Simulation summary

crystal & symmetry & case & method & remark & electron-wind parameter K = ρZ_wind for I ∥ jump vector, counted negative when the wind drives the atom along the electron flow [μΩ·cm] \\
\hline
Ru & P6$_3$/mmc, hexagonal & jump of one solute Mo atom into a neighboring Ru vacancy, jump vector (0.33, 0.67, 0.5) in fractional coordinates, jump length 2.64 Å & LAK + a wind-force scattering model & the same calculation in r2SCAN missed its lab check; its sign is often wrong in transition metals & 175 \\
Ir & Fm$\bar{3}$m, cubic & jump of one solute Ta atom into a neighboring Ir vacancy, jump vector (0, 0.5, 0.5) in fractional coordinates, jump length 2.72 Å & r²SCAN + a wind-force scattering model & this method missed its lab check; its sign is often wrong in transition metals & 120 \\
Au & Fm$\bar{3}$m, cubic & jump of one solute Ni atom into a neighboring Au vacancy, jump vector (0, 0.5, 0.5) in fractional coordinates, jump length 2.92 Å & r²SCAN + a wind-force scattering model & this method missed its lab check; rough, as its electronic state may switch along the path; two electronic states nearly tie, and the other would give another value; not relaxed in its magnetic state & -48 \\
Rh & Fm-3m & jump of one solute Ta atom into a neighboring Rh vacancy, 2.69 Å jump with fractional vector 0, 0.5, 0.5 & RPBE + a wind-force scattering model & the same calculation in r2SCAN missed its lab check; its sign is often wrong in transition metals & 100 \\